Simulation summary

harmonic transition-state theory on r²SCAN+rVV10//rev-vdW-DF2 run on the reaction SiHF* → SiH* + F* on Mo(321) (remark: the same calculation in rev-vdW-DF2 missed its lab check on barriers) finished: log10 k_fwd (s⁻¹) at 200 °C = 7.3, log10 k_fwd (s⁻¹) at 300 °C = 8.2, log10 k_fwd (s⁻¹) at 400 °C = 8.8, log10(k_rev/s⁻¹) at 300 °C, per site at unit coverages = 2.8
harmonic transition-state theory on RPBE//rev-vdW-DF2 run on Ru(C₂H₅)Cl(CO)₃* + H* -> RuCl(CO)₃* + C₂H₆* on Ru (0001) (remark: a ligand is bound by another atom than usual) finished: log10 k_fwd (s⁻¹ per site, unit coverages) at 200 °C = 1.5, log10 k_fwd (s⁻¹ per site, unit coverages) at 300 °C = 3.6, log10 k_fwd (s⁻¹ per site, unit coverages) at 400 °C = 5.0
harmonic transition-state theory on optB88-vdW//rev-vdW-DF2 run on elementary step TiCl₄* + H* → TiCl₃* + HCl* on C49-phase TiSi₂(021) with Si termination (axis order a < c < b) (remark: the same calculation in rev-vdW-DF2 missed its lab check on barriers; the path may rise further; only an estimate, as no saddle converged) finished: log10 k_fwd (s⁻¹ per site, unit coverages) at 200 °C = 6.4, log10 k_fwd (s⁻¹ per site, unit coverages) at 300 °C = 7.5, log10 k_fwd (s⁻¹ per site, unit coverages) at 400 °C = 8.2
harmonic transition-state theory on rev-vdW-DF2 run on reaction Rh(CH2CHCHCH2)(Cp)* + O* → Rh(CH2CHCHCH)(Cp)* + OH* on Rh(111) (remark: this method missed its lab check on barriers) finished: log10 k_fwd (s⁻¹ per site, unit coverages) at 200 °C = -1.6, log10 k_fwd (s⁻¹ per site, unit coverages) at 300 °C = 0.9, log10 k_fwd (s⁻¹ per site, unit coverages) at 400 °C = 2.6, log10(k_rev/s⁻¹) at 300 °C, per site at unit coverages = -2.5